1. surface reaction AlI2* + CuI* → AlI3* + Cu* on an Al/Cu-terminated θ-CuAl2(101) slab: harmonic transition-state theory on rev-vdW-DF2 (remark: this method missed its lab check on barriers; a lower path, on which other bonds change too, may exist; only an estimate, as no saddle converged) log10 of the forward rate constant in s⁻¹ (200 °C, per site at unit coverages) 8.4, log10 of the forward rate constant in s⁻¹ (300 °C, per site at unit coverages) 9.1, log10 of the forward rate constant in s⁻¹ (400 °C, per site at unit coverages) 9.6, log10 of the backward rate constant in s⁻¹ (300 °C, per site at unit coverages) 9.1
2. Al on Si's site near the interface of Si3N4 on the polar faces of Al0.25Ga0.75N, 1.7 Å into the amorphous Si3N4 from interface 1, the metal face, (0001), of Al0.25Ga0.75N against Si3N4, at a site bonded to 4 N: TASK (remark: one site in one model; one charge is only metastable; the glass itself may hold the carrier; involves a charge at which the stack's own anions bond to each other; the same calculation in HSE06 missed its lab check) transition level above valence band of Al0.25Ga0.75N (+1/0) -0.36 eV
3. indium oxide (In2O3) (Ia-3), bixbyite-type structure, in shear on (011) along [100], other stresses relaxed: HSE06 on r²SCAN geometries (remark: the same calculation in r2SCAN missed its lab check; earlier instabilities weren't tested) ideal shear strength (estimated at r2SCAN's peak strain) 12.2 GPa
4. solid Y(C14H26NO2)3 (C14H26NO2 has SMILES COCCN=C(C=C([O-])C(C)(C)C)C(C)(C)C), molecular crystal, space group P21/c, 4 formula units per primitive cell, hypothetical packing copied from the Er analogue: rev-vdW-DF2 (remark: this method missed its lab check on differences between like compounds; this functional's sublimation energies depend on the pseudopotentials) static sublimation energy (no vibrations) 190.4 kJ/mol, sublimation enthalpy at 298 K (estimated as the static energy minus 2RT) 185.4 kJ/mol, energy to separate the crystal into unrelaxed molecules 201.0 kJ/mol, energy change of a free molecule on relaxing from its shape in the crystal -10.6 kJ/mol
5. amorphous SiO2 with 4.1 OH per nm², band of the O-H stretch of hydrogen-bonded OH bonded to Si (the 2nd highest in wavenumber of 3 such; one mode per cell) at the reacting site after the step O-H* + SiMe3(NC4H8) → O-SiMe2(NC4H8)* + CH4, 1.5 nm² cell: r²SCAN+rVV10 (remark: one small patch, and a learned potential made the glass; the product may have lower forms) mean length of the stretching bonds 0.983 Å, Cartesian force constant between the bond's two atoms (along the bond) 39.3 eV/Å², hydrogen-bond length from H to O 1.66 Å
6. titanium aluminum nitride TiAlN2 (I4_1/amd), bound B–vacancy pair, with the vacancy on the Ti site,, B next to 3 N, one Al atom moved from its own site to a site of Ti, including the vacancy's formation, B taken from B2H6 with release of H2, removed Ti referred to the pure element: r²SCAN (remark: not checked against measurements) solution energy (without zero-point energy) 4.12 eV, solution energy (with zero-point energy) 3.82 eV
7. amorphous gallium-zinc oxide (5:1 Ga:Zn), O atom (bonded to 1 Ga and 2 Zn; 3.36 Å from the defect) at an O vacancy holding one H (charge -1; as H on metal; the missing O was bonded to 3 Ga and 1 Zn; nearest metals Ga at 1.6 Å, Ga at 1.7 Å, Ga at 2.3 Å, Zn at 2.6 Å and Ga at 3.4 Å): LAK on r²SCAN geometries (remark: such values missed their lab check; a learned potential made the glass; metals trap two of the electrons) quadrupole coupling C_Q of ¹⁷O 4.64 MHz
8. monoclinic zirconia (P2_1/c), O–Si defect pair (O(i)–Si(Zr)), charge +1, spin 1/2, about C1 symmetry, nucleus: O with 4 Zr at 2.13 to 2.27 Å, 3.62 Å from the atom with the most spin: r²SCAN on HSE06 geometries (remark: in a test radical the isotropic part was over 25% off the all-electron value) isotropic ¹⁷O hyperfine coupling a -5.81 MHz, axial ¹⁷O hyperfine coupling b (A∥ = a + 2b) -3.76 MHz
9. Cu substituting for Ta at the (10-12) twin boundary in WC-type TaN, one solute atom per 0.69 nm²: r²SCAN (remark: not checked against measurements) Rice-Wang change in the work of separation per solute atom (negative if embrittling) (solute left where the cleavage finds it) 0.86 eV, change in the work of separation per area (solute left where the cleavage finds it) 0.20 J/m², free-surface segregation energy from a substitutional site in bulk TaN (negative if bound) (solute left where the cleavage finds it) -1.05 eV
10. CH3CHI adsorbed on Rh(111) precovered with 2.5 Me-amd per nm², 1.57 nm² cell, Me-amd: N,N'-dimethylacetamidinate: rev-vdW-DF2 (remark: this method missed its lab check on clean surfaces) formation energy (against CH4(g), HI(g) and H2(g)) 1.27 eV
11. clean TiN(100) surface, adsorbed product of the step NH3 → NH2* + H* (NH3 dissociates at a bond to H), coverage 0.86 per nm²: r²SCAN on r²SCAN+rVV10 geometries (remark: the program warned about the relaxation's electronic state; the product may have lower forms) work function with the adsorbate 3.23 eV
12. TiSi2 (Fddd), free-standing 1.24 nm thick (010) film, with a the shortest axis and c the longest, 18 atomic layers, both faces Si-terminated and cut 0.72 Å above the next Ti layer, with 4.9 O atoms/nm² adsorbed in an ordered layer on the top face, 300 K, current along [100]: RPBE on rescaled r²SCAN geometries (remark: not checked against measurements) ballistic conductance per width 8.35 G₀/nm, ballistic conductance per cross-sectional area 0.519 ×10¹⁵ S/m², ratio to the bulk's ballistic conductance per area 0.784, ratio to the bulk's conductivity (at the same constant relaxation time) 0.557, ratio to the clean film's ballistic conductance (along the same crystal direction) 0.905
13. clean (-111) face of HfO2 in the monoclinic phase, F atom (in F4Ta; bonded to Ta; one of 2 alike) of reacted TaF5 (split into F4Ta (on Hf and O) and F (on Hf)), coverage 0.76 per nm²: r²SCAN ΔSCF on r²SCAN+rVV10 geometries (remark: not checked against measurements; other products may be lower) core-level F 1s binding-energy shift (relative to F bonded to Ta in gaseous TaF5, a mean over 5 such atoms) -3.11 eV, initial-state part of the F 1s shift (relative to F bonded to Ta in gaseous TaF5, a mean over 5 such atoms) -1.59 eV, final-state (screening) part of the F 1s shift (relative to F bonded to Ta in gaseous TaF5, a mean over 5 such atoms) -1.52 eV
14. the gas-phase dissociative ionization e⁻ + Hf(NMe2)3(OAc) → Hf(NMe2)2(OAc) + NMe2⁺ (rearranged) + 2 e⁻: r²SCAN-D4//ωB97X-D3(BJ) (remark: not checked against measurements) thermochemical threshold energy at 0 K 9.92 eV
15. lead (Pb) (Fm-3m), (111) surface plane, 17.3 Å slab, relaxed in the 1×1 cell, cut between atomic planes 2.88 Å apart, for the outermost Pb atom: r²SCAN outward displacement from the bulk site -0.06 Å, lateral displacement from the bulk site 0.00 Å, Bader charge 0.00 e, shortest Pb-Pb distance 3.407 Å
16. hydroxylated alpha-Al2O3(1-102), 4.1 terminal OH nm⁻² and 4.1 bridging OH nm⁻², ordered monolayer of the aminosilane C8H21NSi (O-H* + R-SiMe2(NMe2) → O-SiMe2R* + HNMe2, R = butyl), 2.74 molecules per nm², 2 per cell: rev-vdW-DF2 (remark: this kind of calculation missed its lab check) monolayer thickness (from the uncoated surface's top atom to the molecules', not counting H) 5.9 Å
17. CH3CH2OH on the (0001) surface of ruthenium precovered with 4.9 C2H5 species per nm², 1.02 nm² cell: rev-vdW-DF2 (remark: this method missed its lab check on clean surfaces; the layer has a lower arrangement that the search missed; the search may have missed a lower arrangement of the layer) adsorption energy (negative if bound) -0.62 eV, change in adsorption energy from the clean surface (positive if weaker) 0.21 eV
18. an extra Li atom in amorphous W64B20N16, relaxed from the largest voids, mean over sites: PBEsol on r²SCAN geometries (remark: the same calculation in r2SCAN missed its lab check; a learned potential made the glass; the glass settled further at some sites; single hops understate the barrier to diffusion) barrier of the easiest single hop 2.22 eV, solution energy at the easiest hop's saddle (against bulk Li) 1.81 eV
19. aqueous cleavage of the Si-B bond of SiH2(OH)-BH3⁻ (a cluster model of boron-doped silicon) by OH⁻ with N(CH3)4⁺, 3 further explicit waters, etchant at 1 mol/L, its parts already together, direct path with no adduct: B3LYP-D4/C-PCM (remark: this method missed its lab check) Gibbs energy rise at 25 °C (between the two points that set ωB97M-V's barrier) 133.6 kJ/mol
20. zinc-blende ZnSe (F-43m), substitutional Sr impurity at the Zn site (Sr(Zn)), with the pure elements as reservoirs: r²SCAN with HSE06 band edges (remark: not converged with the cell's size; not checked against measurements) formation energy with Fermi level in mid gap -0.99 eV, most stable charge with Fermi level in mid gap 0.00 e
21. cadmium selenide (CdSe) (P6_3mc), wurtzite structure, in tension along [2-1-10], other stresses relaxed: RPBE true tensile stress (at 15% tensile strain) 4.28 GPa, true tensile stress (at 17.5% tensile strain) 4.61 GPa, true tensile stress (at 20% tensile strain) 4.84 GPa, true tensile stress (at 22.5% tensile strain) 4.99 GPa, true tensile stress (at 25% tensile strain) 5.08 GPa, true tensile stress (at 27.5% tensile strain) 5.07 GPa
22. the reaction AlH(CH3)2* → Al(CH3)2* + H* on Al-terminated Al3Ti(110) precovered with 10.0 Cl per nm², 1.4 nm² cell: harmonic transition-state theory on optB88-vdW//rev-vdW-DF2 (remark: the same calculation in rev-vdW-DF2 missed its lab check on clean surfaces' barriers; the surface itself rearranges; the layer rearranges into a lower form than its reference; an adsorbed state may be short-lived; the layer has a lower arrangement that the search missed; the barrier may be far too high, as the path may not begin at the reactant's lowest pose; the saddle has no imaginary mode on a rigid slab; may include a further rebuilding of the surface) log10 of the backward rate constant in s⁻¹ (300 °C, per site at unit coverages) 4.9
23. ordered Hf0.5Zr0.5O2 (Pc), Y–N defect pair (Y(Hf)–N(O)), polar orthorhombic phase, Hf and Zr in alternate (001) planes, charge +3, spin 1/2, on the O site with 2 Hf and 1 Zr at a mean 2.11 Å, about C1 symmetry, nucleus: O with 1 N at 1.35 Å, 1 Hf at 2.23 Å, 1 Zr at 2.34 Å and 1 Y at 2.45 Å, 1.35 Å from the atom with the most spin: r²SCAN on HSE06 geometries (remark: in a test radical the isotropic part was over 25% off the all-electron value) isotropic ¹⁷O hyperfine coupling a -23.4 MHz, axial ¹⁷O hyperfine coupling b (A∥ = a + 2b) -23.9 MHz
24. Ga2O3 (amorphous), O atom (bonded to 3 Ga; 2.92 Å from the defect) at interstitial H (charge -1; as H on metal; nearest metals Ga at 1.5 Å, Ga at 2.4 Å, Ga at 3.1 Å, Ga at 3.2 Å and Ga at 3.3 Å): r²SCAN (remark: such values missed their lab check; a learned potential made the glass; usually not the lowest form at this charge) quadrupole coupling C_Q of ¹⁷O 4.83 MHz, field-gradient asymmetry η 0.59
25. chlorine-terminated Si(111) surface, reaction SiH4(g) + Cl* → SiH3* + HCl(g) (exchange with a surface group; the two bonds swap partners) at a surface Si atom, 1.15 nm² cell: transition-state theory on HSE06-D3(BJ)//r²SCAN+rVV10 with a ωB97M-V cluster correction (remark: not checked against measurements; a lower path may exist) log10 of the rate of crossing the barrier in s⁻¹ (from the gas at 1 Torr, per free site, 400 °C) -28.5, log10 of the rate of crossing the barrier in s⁻¹ (from the gas at 1 Torr, per free site, 600 °C) -21.2, log10 of the rate of crossing the barrier in s⁻¹ (from the gas at 1 Torr, per free site, 800 °C) -16.6, log10 of the rate of crossing the barrier in s⁻¹ (from the gas at 1 Torr, per free site, 1000 °C) -13.3
26. Zr(CH3)Br3* → ZrBr3* + CH3* on D0₂₃ ZrAl3(110) (Al-terminated): harmonic transition-state theory on rev-vdW-DF2 (remark: this method missed its lab check on barriers; the saddle has no imaginary mode on a rigid slab) log10 of the forward rate constant in s⁻¹ (200 °C) 7.2, log10 of the forward rate constant in s⁻¹ (300 °C) 8.4, log10 of the forward rate constant in s⁻¹ (400 °C) 9.2, log10 of the backward rate constant in s⁻¹ (300 °C, per site at unit coverages) 10.8
27. hydroxylated wurtzite ZnO(0001) surface with 5.6 OH per nm² in bridge sites, C atom (in CH3Zn; bonded to 3 H and Zn) of the adsorbed product of the step O-H* + ZnMe2 → O-ZnMe* + CH4, coverage 0.92 per nm²: PBEsol ΔSCF on r²SCAN+rVV10 geometries (remark: its lab check passed, but had no case like this; the slab has an unscreened polarization field; the slab's own field lowers the top's lines by roughly 0.2 eV against the substrate's; the product may have lower forms) core-level C 1s binding energy (from the vacuum level of the adsorbate-free surface, calibrated to one measured line) 287.22 eV
28. (0001) face of β-Si3N4 bearing 6.0 NH2 and 6.0 NH per 100 Å², reaction N-H* + N-Ga(NH2)2* → (N)2Ga(NH2)* + NH3 (condensation; following N-H* + GaMe3 → N-GaMe2* + CH4 and then N-GaMe2* + NH3 → N-GaMe(NH2)* + CH4 and then N-GaMe(NH2)* + NH3 → N-Ga(NH2)2* + CH4; the grafted Ga is bonded to one N and one NH2 of the surface), 1.50 nm² cell: r²SCAN+rVV10 (remark: the saddle covers only part of the step; charges from the smooth valence density) Bader charge of the reacting Ga atom at the transition state 1.70 e
29. CuAu-I ordered In0.5Ga0.5As (P-4m2), C–C defect pair (C(As)–C(As)), an ordered alloy, in its lowest form at each charge: HSE06 (remark: the pair may not be bound; not checked against measurements) change in formation energy at a hydrostatic volume change of -1.5% (charge -2, Fermi level at the valence band top) -358 meV, change in formation energy at -2% biaxial strain in the (001) plane (charge -2, Fermi level at the valence band top) -671 meV, change in formation energy at -1% strain under uniaxial stress along [100] of the tetragonal cell in the most favourable orientation (charge -2, Fermi level at the valence band top) -249 meV, change in formation energy at +1% strain under uniaxial stress along [100] of the tetragonal cell in the most favourable orientation (charge -2, Fermi level at the valence band top) 73 meV
30. SiO2 on polar 4H-SiC surfaces, C atom (bonded to 3 Si at 1.79 to 1.80 Å; 2.3 Å from the defect's centre; 1.0 Å into the 4H-SiC from the interface at the Si face (0001) of 4H-SiC) at a Si vacancy with added 3 H (charge -1; 3.4 Å into the 4H-SiC from the interface at the Si face (0001) of 4H-SiC) in a stack: r²SCAN ΔSCF on HSE06 geometries (remark: atoms' shifts narrowly missed their lab check; one small model of the interface) core-level C 1s binding-energy shift (relative to the same atom without the defect) -2.12 eV
31. SiH2I2 adsorbed on fluorinated bixbyite Y2O3(111), with 3.1 bridging F per nm², coverage 0.52 per nm², intact: r²SCAN+rVV10 (remark: at best metastable, as a reacted form is lower in r2SCAN+rVV10) deformation energy of the surface 0.72 eV, deformation energy of the adsorbate 1.93 eV, interaction energy of the deformed adsorbate and surface -4.23 eV, nonlocal dispersion term of the adsorption energy -0.40 eV, zero-point energy change on adsorption 0.05 eV, highest harmonic wavenumber of the adsorbate 1925 cm-1
32. cristobalite-like germanium diselenide (I-42d), interstitial Ni atom (Ni(i)): DD-RSH-CAM (remark: a lower state may be missing; less sure for a partly filled d or f shell; this method missed its lab check) transition level above valence band (+2/+1) 1.56 eV, transition level below conduction band (+2/+1) 1.29 eV, transition level above valence band (+1/-1) 2.27 eV, transition level below conduction band (+1/-1) 0.58 eV